First-principles data

Co₈Mn₄Ge₃Si (space group R3̄m, No. 166) | PET-OMat-S (machine-learned potential) | softest optical mode frequency at q = 0 (negative if unstable) 75.26 cm⁻¹
CdZnHgMgS₄ (space group Cm, No. 8) | GGA-PBEsol | volume per atom 23 Å³/atom
Sn₃ZrSSe₇ (space group P3m1, No. 156) | HSE06+D3 | volume per atom 26 Å³/atom
As₂SnTeSe₄ (space group P1, No. 1), using the Sb₂SnTeSe₄ cell parameters | HSE | calculated direct gap E_g,dir 1.748 eV